{"compound": "ZnCoO(PO4)", "space_group": "P-1, triclinic", "method": "r²SCAN+U shifted to the HSE06 gap", "onset of direct absorption at 1 per μm [eV]": 3.08, "calculated onset above band gap [eV]": 0.02, "onset of direct absorption at 10 per μm [eV]": 3.16, "direct absorption at 589 nm [per μm]": 0.00, "efficiency of an ideal solar cell 0.5 μm thick by direct absorption [%]": 3.6}
{"compound": "K4(H3AsO4)(HSO4)2(SO4)", "space_group": "P-1, triclinic", "method": "r²SCAN shifted to the HSE06 gap", "onset of direct absorption at 1 per μm [eV]": 6.97, "calculated onset above band gap [eV]": 0.56, "onset of direct absorption at 10 per μm [eV]": 8.45, "direct absorption at 589 nm [per μm]": 0.00, "efficiency of an ideal solar cell 0.5 μm thick by direct absorption [%]": 0.0}
{"compound": "LiTl(BF4)2", "space_group": "R-3, rhombohedral", "method": "r²SCAN shifted to the HSE06 gap", "onset of direct absorption at 1 per μm [eV]": 7.63, "calculated onset above band gap [eV]": 0.44, "onset of direct absorption at 10 per μm [eV]": 7.64, "direct absorption at 589 nm [per μm]": 0.00, "efficiency of an ideal solar cell 0.5 μm thick by direct absorption [%]": 0.0}
{"compound": "RbKPbO3", "space_group": "C2/c, monoclinic", "method": "r²SCAN shifted to the HSE06 gap", "onset of direct absorption at 1 per μm [eV]": 3.01, "calculated onset above band gap [eV]": 0.11, "onset of direct absorption at 10 per μm [eV]": 3.68, "direct absorption at 589 nm [per μm]": 0.00, "efficiency of an ideal solar cell 0.5 μm thick by direct absorption [%]": 4.5}